DFT (PBEsol) predicts that a neutral Y vacancy in a sheet of YHBrI (36-atom cell) (remark: doubtful) has a valence band maximum below the vacuum level of 5.6 eV.